## (11-20) hexagonal V4N2PAs surface (P-6m2), film thickness 4.5 Å
r2SCAN+SOC results
density of states within about 0.2 eV of the Fermi energy: 0.681 states/eV per atom